DFT results

Crystal & Space group & Theory & Result \\
\hline
ThAs & Fm-3m & r²SCAN & net spin moment 0.0 μB/atom \\
LiLaO2 & P21/c & r²SCAN & crystal density 5.64 g/cm3; energy above the convex hull of competing phases 10 meV per atom; cohesive energy per atom 5.83 eV/atom \\
CrTi$_{2}$Te$_{4}$ & C2/m, No. 12 & r²SCAN & net spin moment 0.9 μB/atom \\
KNaZnO$_{2}$ & C2/c, No. 15 & r²SCAN & bulk elastic modulus 62 GPa \\